gaseous Ti(OMe)4; PBE0-D3(BJ); d(Ti-O), centre to ligand: 1.792 Å; intrinsic atomic orbital charge on the central Ti: 1.51 e; atoms-in-molecules (AIM) charge of the central Ti atom: 2.32 e
2nd TS for Ti-O cleavage with HF2⁻(aq) as the etching species and the TiF3-OTi(OH)3 cluster standing in for TiO2, 3 further explicit waters, etchant at 1 mol/L, a path on which the metal first binds the new group; at this point: Ti-F forms and H transfer; B3LYP-D4/C-PCM; Ti–O distance to the leaving group: 1.812 Å; imaginary-mode frequency νi (magnitude): 84 cm⁻¹; d(Ti–F) of the forming bond: 2.884 Å; bond angle between the attacking and departing groups: 71 deg
the second intermediate in the aqueous cleavage of the Ti-O bond of Ti(OH)3-OTi(OH)3 (a cluster model of TiO2) by H2PO4⁻, 3 further explicit waters, etchant at 1 mol/L, a path on which the metal first binds the new group; at this point: with the bond whole and a new group other than water on the metal; B3LYP-D4/C-PCM; Ti–O distance to the leaving group: 1.842 Å